α-cristobalite SiO₂(101) with a single-silanol density of 4.9 nm⁻², band of the O-H stretch of weakly hydrogen-bonded OH bonded to Si (the higher in wavenumber of 2 such; 2 modes per cell) at the reacting site before the step O-H* + Ru(EtCp)(dmpd) → O-Ru(EtCp)* + Hdmpd (dmpd = 2,4-dimethylpentadienyl), cell covering 1.6 square nanometres / GGA-PBEsol / average length of the stretching bonds 0.979 Å